DFT results

| Compound | Case | Method | Remark | (+3/+2) charge transition level above the VBM of SnO [eV] | (+3/+1) charge transition level above the VBM of SnO [eV] | (+1/-1) charge transition level above the VBM of SnO [eV] |
|---|---|---|---|---|---|---|
| H at an O vacancy near the interface of amorphous Al$_2$O$_3$ with SnO(001) | 2.7 angstroms inside the SnO from interface 1 | HISS | one site in one model; one charge is only metastable; the passivant doesn't stay bonded at the defect; includes a wider rearrangement of the stack; an unsure charge correction; its depth differs with its charge; the same calculation in HSE06 missed its lab check | 1.22 | 1.05 | 1.71 |